Simulation summary

When NaHoS2 (0001) deposited on CrGeTe3 (0001) is calculated with r2SCAN+rVV10, the work of separation is 0.301 J m-2, the closest atomic contact across the interface is 3.26 Å and the interface dipole barrier is -1.16 eV.
When SnF3 (110) deposited on tetragonal GeO2 (110) is calculated with r2SCAN+rVV10, the work of separation is 0.489 J m-2, the closest atomic contact across the interface is 1.77 Å and the interface dipole barrier is 1.01 eV.
When P63/mmc WS2(0001) on R-3m B6As(0001), fit 2 is calculated with r2SCAN+rVV10, the work of separation is 0.266 J m-2, the closest atomic contact across the interface is 1.99 Å and the interface dipole barrier is 0.443 eV.
We ran r2SCAN+rVV10 on Ni3Sn4 (001) deposited on WC (10-10) and found that its work of separation is 2.99 J m-2, its closest atomic contact across the interface is 2.04 Å and its work function difference (Ni3Sn4 minus WC) is -1.04 eV.
When MoSe2 (0001) deposited on Bi2O3 (010) is calculated with r2SCAN+rVV10, the work of separation is 0.267 J m-2, the closest atomic contact across the interface is 3.15 Å and the interface dipole barrier is 0.198 eV.
We ran r2SCAN+rVV10 on Na (100) deposited on TmMg (100) and found that its work of separation is 0.865 J m-2, its closest atomic contact across the interface is 3.56 Å and its work function difference (Na minus TmMg) is -0.481 eV.
We ran r2SCAN+rVV10 on Pb (111) in contact with ZrO2 (101) (tetragonal zirconia structure) (remark: this method failed a lab check: a work of adhesion's change between two substrates) and found that its work of separation is 0.430 J m-2, its min(W_sep, 2γ_metal) is 0.430 J m-2 and its contact angle θ is 94.4 °.
We ran r2SCAN+rVV10 on CaCl2 (100) deposited on GaAs (110), coincidence cell 2 and found that its work of separation is 0.403 J m-2, its closest atomic contact across the interface is 2.32 Å and its interface dipole barrier is 0.455 eV.
We ran r2SCAN+rVV10 on ZnTe (110) deposited on SrZnO2 (001) and found that its work of separation is 1.17 J m-2, its closest atomic contact across the interface is 1.96 Å and its interface dipole barrier is 1.25 eV.
When HfS2 (0001) deposited on cubic ZrO2 (111) is calculated with r2SCAN+rVV10, the work of separation is 0.437 J m-2, the closest atomic contact across the interface is 3.28 Å and the interface dipole barrier is -0.577 eV.
We ran r2SCAN+rVV10 on Fm-3m Ag(110) on Ibam Ba2ZnAs2(010) (remark: this method failed a lab check: work of separation) and found that its work of separation is 0.958 J m-2.
We ran r2SCAN+rVV10 on rhombohedral CuAlO2 (01-12) deposited on BaZnF4 (010) and found that its work of separation is 0.951 J m-2, its closest atomic contact across the interface is 1.91 Å and its interface dipole barrier is 1.41 eV.
We ran r2SCAN+rVV10 on Na2Se (111) deposited on GaAs (111)B, coincidence cell 2 and found that its work of separation is 0.765 J m-2, its closest atomic contact across the interface is 2.35 Å and its interface dipole barrier is -1.85 eV.
We ran r2SCAN+rVV10 on IrP3 (110) deposited on La2Zr2O7 (110) and found that its work of separation is 1.02 J m-2, its closest atomic contact across the interface is 2.05 Å and its interface dipole barrier is 1.08 eV.
When TiO2 (100) [P42/mnm] deposited on SnS (100) is calculated with r2SCAN+rVV10, the work of separation is 0.341 J m-2, the closest atomic contact across the interface is 2.86 Å and the interface dipole barrier is 0.577 eV.
We ran r2SCAN+rVV10 on WSi2 (001) deposited on Mg (0001) and found that its work of separation is 2.22 J m-2, its closest atomic contact across the interface is 2.58 Å and its work function difference (WSi2 minus Mg) is 0.797 eV.